Simulation summary

We ran HSE06 on K3Au3Sb2 (potassium gold antimonide) (R-3m) and found that its theoretical lowest direct bandgap is 1.42 eV. We ran rev-vdW-DF2 on SmHoIn2O6 (samarium holmium indium oxide) (Amm2) (remark: 4f levels left out) and found that its theoretical lowest direct bandgap is 2.52 eV.